orthorhombic NbPdZn (Cmcm) | r²SCAN | ε2 at 0.5 eV excluding the intraband (Drude) term 70 | ε2 at 0.75 eV excluding the intraband (Drude) term 51 | ε2 at 1 eV excluding the intraband (Drude) term 49 | ε2 at 1.25 eV excluding the intraband (Drude) term 39 | ε2 at 1.5 eV excluding the intraband (Drude) term 34 | ε2 at 2 eV excluding the intraband (Drude) term 20
monoclinic Sc3Mg2Ga4 (C2/m) | r²SCAN | ε2 at 0.5 eV excluding the intraband (Drude) term 65 | ε2 at 0.75 eV excluding the intraband (Drude) term 50 | ε2 at 1 eV excluding the intraband (Drude) term 28 | ε2 at 1.25 eV excluding the intraband (Drude) term 24 | ε2 at 1.5 eV excluding the intraband (Drude) term 22 | ε2 at 2 eV excluding the intraband (Drude) term 19
hexagonal Ca3AgIn3Sn2 (P-62m) | r²SCAN | ε2 at 0.5 eV excluding the intraband (Drude) term 9.6 | ε2 at 0.75 eV excluding the intraband (Drude) term 13 | ε2 at 1 eV excluding the intraband (Drude) term 50 | ε2 at 1.25 eV excluding the intraband (Drude) term 43 | ε2 at 1.5 eV excluding the intraband (Drude) term 27 | ε2 at 2 eV excluding the intraband (Drude) term 28
Ta2Ga3 (C2/m) | r²SCAN | ε2 at 0.5 eV excluding the intraband (Drude) term 21 | ε2 at 0.75 eV excluding the intraband (Drude) term 32 | ε2 at 1 eV excluding the intraband (Drude) term 29 | ε2 at 1.25 eV excluding the intraband (Drude) term 26 | ε2 at 1.5 eV excluding the intraband (Drude) term 26 | ε2 at 2 eV excluding the intraband (Drude) term 22
orthorhombic CaCuGa (Pnma) | r²SCAN | ε2 at 0.5 eV excluding the intraband (Drude) term 62 | ε2 at 0.75 eV excluding the intraband (Drude) term 49 | ε2 at 1 eV excluding the intraband (Drude) term 37 | ε2 at 1.25 eV excluding the intraband (Drude) term 24 | ε2 at 1.5 eV excluding the intraband (Drude) term 17 | ε2 at 2 eV excluding the intraband (Drude) term 16
orthorhombic SrMgGe2 (Pnma) | r²SCAN | ε2 at 0.5 eV excluding the intraband (Drude) term 28 | ε2 at 0.75 eV excluding the intraband (Drude) term 23 | ε2 at 1 eV excluding the intraband (Drude) term 22 | ε2 at 1.25 eV excluding the intraband (Drude) term 15 | ε2 at 1.5 eV excluding the intraband (Drude) term 12 | ε2 at 2 eV excluding the intraband (Drude) term 13
tetragonal Sc2Rh5SnSi2 (P4/mbm) | r²SCAN | ε2 at 0.5 eV excluding the intraband (Drude) term 41 | ε2 at 0.75 eV excluding the intraband (Drude) term 28 | ε2 at 1 eV excluding the intraband (Drude) term 22 | ε2 at 1.25 eV excluding the intraband (Drude) term 19 | ε2 at 1.5 eV excluding the intraband (Drude) term 16 | ε2 at 2 eV excluding the intraband (Drude) term 16
W3Ni2Ir2 (Cmmm) | r²SCAN | ε2 at 3 eV excluding the intraband (Drude) term 23 | ε2 at 5 eV excluding the intraband (Drude) term 13
cubic OsBe4Si (F-43m) | r²SCAN | ε2 at 3 eV excluding the intraband (Drude) term 17 | ε2 at 5 eV excluding the intraband (Drude) term 16
Ni3Sn-type UPt3 | r²SCAN | ε2 at 0.5 eV excluding the intraband (Drude) term 55 | ε2 at 0.75 eV excluding the intraband (Drude) term 28 | ε2 at 1 eV excluding the intraband (Drude) term 21 | ε2 at 1.25 eV excluding the intraband (Drude) term 23 | ε2 at 1.5 eV excluding the intraband (Drude) term 23 | ε2 at 2 eV excluding the intraband (Drude) term 19
hexagonal CaIr2In9 (P6/mmm) | r²SCAN | ε2 at 3 eV excluding the intraband (Drude) term 16 | ε2 at 5 eV excluding the intraband (Drude) term 6.5
rhombohedral Au6Zn7 (R-3m) | r²SCAN | ε2 at 0.5 eV excluding the intraband (Drude) term 67 | ε2 at 0.75 eV excluding the intraband (Drude) term 53 | ε2 at 1 eV excluding the intraband (Drude) term 43 | ε2 at 1.25 eV excluding the intraband (Drude) term 47 | ε2 at 1.5 eV excluding the intraband (Drude) term 46 | ε2 at 2 eV excluding the intraband (Drude) term 28
Y3SiTe2 (C2/c) | r2SCAN+rVV10 | ε2 at 3 eV excluding the intraband (Drude) term 8.5 | ε2 at 5 eV excluding the intraband (Drude) term 8.9
tetragonal ScPd2Ag (P4/mmm) | r²SCAN | ε2 at 3 eV excluding the intraband (Drude) term 17 | ε2 at 5 eV excluding the intraband (Drude) term 6.3
orthorhombic Y2ZrRh2 (Immm) | r²SCAN | ε2 at 3 eV excluding the intraband (Drude) term 14 | ε2 at 5 eV excluding the intraband (Drude) term 7.8
ScPtCu (Cmcm) | r²SCAN | ε2 at 3 eV excluding the intraband (Drude) term 14 | ε2 at 5 eV excluding the intraband (Drude) term 11
Zr3In7 (C2/m) | r²SCAN | ε2 at 3 eV excluding the intraband (Drude) term 19 | ε2 at 5 eV excluding the intraband (Drude) term 12
Sc4Pd3Ag (P4/mmm) | r²SCAN | ε2 at 3 eV excluding the intraband (Drude) term 5.8 | ε2 at 5 eV excluding the intraband (Drude) term 12
rhombohedral Sc4Co2CuZn (R-3m) | r²SCAN | ε2 at 3 eV excluding the intraband (Drude) term 9.4 | ε2 at 5 eV excluding the intraband (Drude) term 7.0
monoclinic Sc6P2O (P21/c) | r²SCAN | ε2 at 3 eV excluding the intraband (Drude) term 6.7 | ε2 at 5 eV excluding the intraband (Drude) term 7.5
trigonal NiMn2O6 (P-31m) | r2SCAN+U | ε2 at 3 eV excluding the intraband (Drude) term 4.4 | ε2 at 5 eV excluding the intraband (Drude) term 9.2
tetragonal Fe5ZnAl2 (I4/mmm) | r²SCAN | ε2 at 0.5 eV excluding the intraband (Drude) term 100 | ε2 at 0.75 eV excluding the intraband (Drude) term 44 | ε2 at 1 eV excluding the intraband (Drude) term 31 | ε2 at 1.25 eV excluding the intraband (Drude) term 24 | ε2 at 1.5 eV excluding the intraband (Drude) term 18 | ε2 at 2 eV excluding the intraband (Drude) term 14
Sr3Pt2P3 (Cmcm) | r²SCAN | ε2 at 3 eV excluding the intraband (Drude) term 10 | ε2 at 5 eV excluding the intraband (Drude) term 5.7
Ca2Cu3 (Cmce) | r²SCAN | ε2 at 0.5 eV excluding the intraband (Drude) term 79 | ε2 at 0.75 eV excluding the intraband (Drude) term 48 | ε2 at 1 eV excluding the intraband (Drude) term 29 | ε2 at 1.25 eV excluding the intraband (Drude) term 22 | ε2 at 1.5 eV excluding the intraband (Drude) term 15 | ε2 at 2 eV excluding the intraband (Drude) term 7.9